* La₇Rh₅ (Cm): r²SCAN G 9 GPa, Young's modulus 26 GPa
* NaInSi₂O₆ (C2/c): r²SCAN+rVV10 G 57 GPa, Young's modulus 147 GPa
* Co₆Si₂B (P6̄2m): r²SCAN G 100 GPa, Young's modulus 263 GPa
* Pd3Cu13 (Amm2): r²SCAN G 54 GPa, Young's modulus 145 GPa
* CrVO4-type VPO₄ (Cmcm): r²SCAN+U G 69 GPa, Young's modulus 173 GPa
* Ni4SiB (P21/m): r²SCAN G 70 GPa, Young's modulus 191 GPa
* Hf₅TiC₆ (C2/m): r²SCAN G 191 GPa, Young's modulus 455 GPa
* TiGeO₃ (R3̄): r²SCAN G 24 GPa, Young's modulus 60 GPa
* ZnSb2O6 (P42/mnm): r²SCAN G 96 GPa, Young's modulus 249 GPa
* SnTa₂Se₄ (Imm2): r²SCAN G 28 GPa, Young's modulus 70 GPa
* Al₂Sn₄O₁₁ (P1̄): r²SCAN+rVV10 G 70 GPa, Young's modulus 183 GPa
* Fe6Ge2Si (P-62m): r²SCAN G 68 GPa, Young's modulus 180 GPa
* columbite-type CdV₂O₆: r²SCAN G 48 GPa, Young's modulus 128 GPa
* MgAl₂S₄ (Pnma): r²SCAN+rVV10 G 39 GPa, Young's modulus 100 GPa
* Tb₂Fe₃Al (R3̄m): r²SCAN G 53 GPa, Young's modulus 132 GPa
* Zr₃N (P6₃22): r²SCAN G 66 GPa, Young's modulus 171 GPa
* Mg5FeRh6 (P4/mmm): r²SCAN G 73 GPa, Young's modulus 186 GPa
* Bi₂MnS₄ (C2/m): r²SCAN+rVV10 G 20 GPa, Young's modulus 51 GPa
* Hf₂MoIr (Fm3̄m): r²SCAN G 88 GPa, Young's modulus 231 GPa
* CuGa₂AsS₂ (I4̄m2): r²SCAN G 41 GPa, Young's modulus 105 GPa
* Ti₅C₄N (R3̄m): r²SCAN+rVV10 G 209 GPa, Young's modulus 500 GPa
* Ru2SeS3 (P21): r²SCAN+rVV10 G 124 GPa, Young's modulus 302 GPa
* zircon ScVO₄: r²SCAN G 47 GPa, Young's modulus 129 GPa
* α-quartz GeO₂ (P3₁21): r²SCAN+rVV10 G 27 GPa, Young's modulus 67 GPa; vs measured: GeO2 (amorphous): shear modulus 18 GPa; GeO2 (amorphous, glass): Young's modulus 43.3 GPa
* Na₂Ni₃O₅ (C2/m): r²SCAN+U G 86 GPa, Young's modulus 215 GPa
* Ag₂CdSnTe₂Se₂ (P1): r²SCAN+rVV10 G 12 GPa, Young's modulus 34 GPa
* HfN (P6₃/mmc): r²SCAN G 190 GPa, Young's modulus 464 GPa; vs measured: HfN (NaCl type, Fm-3m): Young's modulus 464 GPa; HfN (rock salt, Fm-3m): shear modulus 174 GPa
* SrYScTe₄ (Pnma): r²SCAN G 23 GPa, Young's modulus 58 GPa
* ScAsTe (Pnma): r²SCAN+rVV10 G 50 GPa, Young's modulus 124 GPa
* ScPtCu2 (Pmmn): r²SCAN G 44 GPa, Young's modulus 119 GPa
* Li₂CuW₂O₈ (P1̄): r²SCAN+U G 54 GPa, Young's modulus 135 GPa
* BaIr₂B₂ (I4/mmm): r²SCAN G 67 GPa, Young's modulus 167 GPa